Computed values

Task: estimate the RPBE on rescaled r²SCAN geometries result for an additional N atom in a-W2N (in one simulation cell, at the highest saddle point of the most favorable long-range diffusion path, 1.91, 1.92 and 2.00 Å from neighboring W atoms, excluding zero-point energy) (remark: not checked against measurements; the glass itself settled at a site, which makes this unsure; the glass itself settled at a saddle, which makes this unsure; exchange with the host's own atoms wasn't searched, and may be easier; for H in metallic glasses such barriers are mostly above the measured ones; a learned potential made the glass).
Answer: diffusion activation energy E_D 3.09 eV